compound  space group  case  expt.  method  remark  result
CoIr3Ni2Si3  P3m1, trigonal  -  -  TPSS  doubtful: it includes the strain energy of another functional's geometry  enthalpy of formation -0.18 eV/atom
ordered Hg0.5Zn0.5Te  P-4m2, tetragonal  -2.25% uniaxial strain parallel to [110]  -  PBE+D4  -  energy difference ΔE with respect to the unstrained lattice 1.332 meV per atom; uniaxial stress (tension positive) -0.573 GPa
TiV3Co4Si4  Pm, monoclinic  +1.6% uniaxial strain parallel to [100]  -  revTPSS  -  calculated electronic band gap 0.00 eV
MgZnSn2O6  R3  +1.5% biaxial strain in the (0001) plane  -  r²SCAN+D3(BJ)  -  electron effective mass 0.26 m0
ReMoO6  Cmmm, orthorhombic  -  -  r2SCAN  -  cell volume per atom 14.7 Å³ per atom
LaLuO3  P3m1  -  LaLuO3 (perovskite, Pnma): optical gap = 5.6 eV  HSE06  -  calculated electronic band gap 5.66 eV
Al2TaSbO8  Cm, monoclinic  -  -  PET-OMat-S (machine-learned potential)  -  cell volume per atom 12.1 Å³ per atom
TiSnS4  -  free-standing 2D crystal  -  rVV10  -  ionisation energy 6.51 eV